DFT results

Within DFT (r2SCAN), CaIrGaSn [C2/m] is found to have a DOS at EF with SOC of 0.41 per eV per atom.